Calculated properties

r²SCAN+rVV10 run on bare Rh(111), surface Rh atom (bonded to 9 Rh, and to Ti of the adsorbate; level with the adsorbate-free surface's top heavy atom) beside intact adsorbed TiCl4, coverage 1.01 per nm² finished: shortest Rh-Rh bond distance = 2.65 Å, length of the longest rhodium–rhodium bond = 2.73 Å, interatomic distance of the Rh-Ti bond (substrate to adsorbate) = 2.12 Å